With DFT-PBEsol, we obtain for Ge_Si (9-fold site) in MgRh6Si4 [P-6m2] (1 out of 12) an electronic density of states near the Fermi level (within about 0.4 eV) of 0.390 states/eV per atom.
Calculations on Ga_Zn in CsCl-type ScZn (1 out of 16) with DFT-PBEsol yield an electronic density of states near the Fermi level (within about 0.4 eV) of 0.840 states/eV per atom.
With OFR2, we obtain for HfBi3 [Cmcm] an electronic density of states near the Fermi level (within about 0.4 eV) of 0.556 states/eV per atom.
Calculations on H_i^0 in Ti5Ir3 [P63/mcm] (cell size N_atoms = 32) with DFT-PBEsol yield an electronic density of states near the Fermi level (within about 0.4 eV) of 1.020 states/eV per atom.
With HISS, we obtain for a neutral As vacancy (5-fold site) in La2Pd4As3Te [P-4m2] (30-atom cell) an electronic density of states near the Fermi level (within about 0.4 eV) of 0.370 states/eV per atom.
Calculations on HfFePtAl [F-43m] with v2-sregTM yield an electronic density of states near the Fermi level (within about 0.4 eV) of 0.449 states/eV per atom, a spin polarization near EF of 48.76 % and a largest atomic spin magnetic moment of 1.185 μB.
With OFR2, we obtain for N_i^0 in Ag2Cu [P4/mmm] (cell size N_atoms = 24) an electronic density of states near the Fermi level (within about 0.4 eV) of 0.312 states/eV per atom.
Calculations on Ni3Sn4 [P-1] with DFT-HSE06 yield an electronic density of states near the Fermi level (within about 0.4 eV) of 0.324 states/eV per atom.